Computed values

N vacancy near the Si3N4/GaN interface, polar faces of GaN, 1.2 Å into the amorphous Si3N4 from interface 1, the Ga face, (0001), of GaN against Si3N4, total charge +1, reaction: the N vacancy + H2 → 2 H on its cations by DFT (r2SCAN) (remark: one path at one site in one model; not checked against measurements) → activation barrier in the forward direction 0.54 eV, activation energy of the reverse reaction 2.34 eV, energy of reaction (final minus initial state) -1.80 eV
vacant oxygen site near the boundary between (11-20)-oriented ZnO and its amorphous Al2O3 overlayer, 3.8 Å into the ZnO from interface 1, total charge +1, reaction: H in the O vacancy → the vacancy + H on a nearby anion by HISS (remark: one path at one site in one model; not checked against measurements) → activation barrier in the forward direction 2.32 eV